First-principles data

| formula | system | method | remark | mean cation Bader charge in cation plane 13 [e] | mean cation Bader charge in cation plane 14 [e] | mean cation Bader charge in cation plane 15 [e] | mean cation Bader charge in cation plane 16 [e] |
|---|---|---|---|---|---|---|---|
| metal-ferroelectric-metal stack of (001)-oriented P4mm KNbO3 and V(001) electrodes at zero bias | 16 cation planes thick, ending in NbO2 below and KO above, bcc V strained to fit the film, abrupt single-domain model, polarized away from the top interface, reached by spontaneous reversal from the opposite polarity, planes counted from the interface that the polarization points away from | r2SCAN+rVV10 | not checked against measurements; the electrode is strained by up to 5.8% | 0.83 | 2.82 | 0.84 | 1.98 |